1. 180° ferroelectric domain wall lying in the (21-30) plane of wurtzite MgSe, an IDB* with a kink every 2½ cells, whose step moves those kinks, at +3% biaxial strain across the polar axis: r2SCAN (remark: not checked against measurements) domain wall energy 63.6 mJ/m², DW migration barrier (whole wall, one step) 45.0 mJ/m², ΔP between the adjacent domains 89.7 μC/cm2